Task: estimate the PBE0-D3(BJ) result for the gas-phase reaction TiF2Cl2 → TiF2Cl + Cl.
Answer: R(Ti-Cl_LG) in the reactant, LG = leaving group 2.172 Å, summed Wiberg-Mayer bond order to the departing ligand 1.05, inverse compliance constant of the breaking bond 269 N/m, atoms-in-molecules (AIM) charge on the leaving ligand in the reactant -0.53 e and electronic dissociation energy to frozen fragments 420 kJ mol⁻¹

Task: estimate the PBE0-D3(BJ) result for the gas-phase reaction TiCl3(OtBu) → TiCl2(OtBu) + Cl.
Answer: R(Ti-Cl_LG) in the reactant, LG = leaving group 2.193 Å, summed Wiberg-Mayer bond order to the departing ligand 0.98, inverse compliance constant of the breaking bond 244 N/m, atoms-in-molecules (AIM) charge on the leaving ligand in the reactant -0.58 e and electronic dissociation energy to frozen fragments 429 kJ mol⁻¹

Task: estimate the PBE0-D3(BJ) result for the gas-phase reaction TiCl3Br → TiCl2Br + Cl.
Answer: R(Ti-Cl_LG) in the reactant, LG = leaving group 2.163 Å, summed Wiberg-Mayer bond order to the departing ligand 1.08, inverse compliance constant of the breaking bond 268 N/m, atoms-in-molecules (AIM) charge on the leaving ligand in the reactant -0.52 e and electronic dissociation energy to frozen fragments 405 kJ mol⁻¹